Zn3Ta2O8 (space group C2/c), conduction electrons / r2SCAN+SOC / max. power factor/τ (Seebeck magnitude ≥ 100 μV/K, T = 300 K) 4.1 ×10¹⁰ W/(m K² s)